Computed values

When a vanadium substitutional on Os in rhombohedral Li2 Nb1 O6 Os1 (space group R3̄, No. 148) (1 out of 4) is calculated with DFT (PBEsol) (remark: not the ground state), the density of electronic states g(E) within roughly 0.4 eV on either side of the Fermi level is 0.348 states/eV per atom, the spin polarization around the Fermi energy is 7.27 %, the total spin moment m_s of the cell is 3.588 μ_B and the largest atomic spin magnetic moment is 0.508 μ_B.
When neutral Ga on the Pd site (Ga_Pd) in rhombohedral Al1 Ga3 Ni3 Pd1 (space group R3, No. 146) (supercell of 32 atoms) is calculated with r²SCAN+rVV10, the density of electronic states g(E) within roughly 0.4 eV on either side of the Fermi level is 0.225 states/eV per atom.
When a neutral Yb vacancy (V_Yb) in cubic Bi3 Yb4 (space group I4̄3d, No. 220) (supercell of 28 atoms) is calculated with HISS, the density of electronic states g(E) within roughly 0.4 eV on either side of the Fermi level is 0.579 states/eV per atom.
When orthorhombic C1 Co4 N1 (space group Fdd2, No. 43) is calculated with OFR2, the density of electronic states g(E) within roughly 0.4 eV on either side of the Fermi level is 0.952 states/eV per atom.
When orthorhombic Ag1 Ge1 Si2 Sr2 (space group Fmmm, No. 69) is calculated with vdW-DF3-opt1, the density of electronic states g(E) within roughly 0.4 eV on either side of the Fermi level is 0.241 states/eV per atom.
We ran HISS on a neutral Ir vacancy (V_Ir) in tetragonal Ca1 Fe1 Ir1 P2 (space group I4̄m2, No. 119) (supercell of 25 atoms) and found that its density of electronic states g(E) within roughly 0.4 eV on either side of the Fermi level is 0.245 states/eV per atom.
We ran HSE06 hybrid DFT on hexagonal Pd2 Sn1 (space group P6̄2m, No. 189) and found that its density of electronic states g(E) within roughly 0.4 eV on either side of the Fermi level is 0.245 states/eV per atom.
We ran DFT (PBEsol) on a neutral N vacancy (Vac_N) (next to 3 Ti, 1 V and 2 Zr) in orthorhombic N4 Ti2 V1 Zr1 (space group F222, No. 22) (supercell of 32 atoms) and found that its density of electronic states g(E) within roughly 0.4 eV on either side of the Fermi level is 0.504 states/eV per atom, its spin polarization around the Fermi energy is -1.09 %, its total spin moment m_s of the cell is 0.445 μ_B and its largest atomic spin magnetic moment is 0.937 μ_B.
When Ag substituting for Mg (next to 1 Bi, 1 In and 10 Mg) in Mg14InBi (space group P-6m2) (1 in 42) is calculated with DFT (PBEsol) (remark: doubtful), the density of electronic states g(E) within roughly 0.4 eV on either side of the Fermi level is 0.416 states/eV per atom.
When neutral W on the Zn site (W_Zn) in tetragonal Ir3 W2 Zn1 (space group P4/mmm, No. 123) (supercell of 24 atoms) is calculated with HSE06 hybrid DFT, the density of electronic states g(E) within roughly 0.4 eV on either side of the Fermi level is 0.254 states/eV per atom.
When a neutral interstitial O atom (Oᵢ) in tetragonal Co1 Ge1 La1 N1 (space group P4/nmm, No. 129) (supercell of 32 atoms) is calculated with HSEsol, the density of electronic states g(E) within roughly 0.4 eV on either side of the Fermi level is 0.274 states/eV per atom.
We ran OFR2 on Y2PtZn3 (space group Pmm2) and found that its density of electronic states g(E) within roughly 0.4 eV on either side of the Fermi level is 0.623 states/eV per atom.
When a neutral interstitial B atom (Bᵢ) in orthorhombic Cu13 Pd3 (space group Amm2, No. 38) (supercell of 32 atoms) is calculated with DFT (PBEsol), the density of electronic states g(E) within roughly 0.4 eV on either side of the Fermi level is 0.297 states/eV per atom.
We ran HSE06 hybrid DFT on Ge substituting for As in Sc8CAs3S3 (space group R-3m) (1 in 6) and found that its density of electronic states g(E) within roughly 0.4 eV on either side of the Fermi level is 0.416 states/eV per atom.
We ran r2SCAN meta-GGA on the neutral La self-interstitial (Laᵢ) in hexagonal Ag3 La1 Zn2 (space group P6/mmm, No. 191) (supercell of 36 atoms) (remark: doubtful: a label or description may not fit the structure that was computed) and found that its density of electronic states g(E) within roughly 0.4 eV on either side of the Fermi level is 0.466 states/eV per atom.
When a neutral N vacancy (V_N) in trigonal N1 Ti6 (space group P3̄1m, No. 162) (supercell of 28 atoms) is calculated with DFT (PBEsol), the density of electronic states g(E) within roughly 0.4 eV on either side of the Fermi level is 1.017 states/eV per atom.